Simulation summary

Task: estimate the BEEF-vdW result for tetragonal AsAu5Ni (P4/mmm, #123).
Answer: formation energy 0.16 eV/atom

Task: estimate the LAK result for orthorhombic Cl2OZn2 (Fddd, #70).
Answer: theoretical band gap 3.20 eV

Task: estimate the PET-OMAD-S (machine-learned potential) result for orthorhombic O3Sc2 (Pbca, #61) (+1.2% biaxial strain in the (100) plane).
Answer: energy relative to the unstrained cell 2.997 meV/atom and mean in-plane stress, positive in tension 3.502 GPa

Task: estimate the rMGGAC result for Al2STe2 (Imm2) (remark: doubtful).
Answer: electron effective mass 0.39 m_e

Task: estimate the HSE06 result for tetragonal Ni2Si2Zr (I4/mmm, #139) (+4.5% shear strain between [100] and [001]).
Answer: density of states within about 0.2 eV of the Fermi level 0.374 states/eV per atom

Task: estimate the SCAN+rVV10 result for trigonal BiGaO6S (P312, #149).
Answer: formation energy -1.39 eV/atom

Task: estimate the PET-MAD-S 1.6 (machine-learned potential) result for trigonal As2Cs3K2Rb (P3m1, #156).
Answer: volume 43.5 Å³/atom

Task: estimate the optB86b-vdW result for tetragonal Al2FeNi (P4/mmm, #123).
Answer: density of states within about 0.2 eV of the Fermi level 0.554 states/eV per atom and mean Fermi velocity 3.112 10⁵ m/s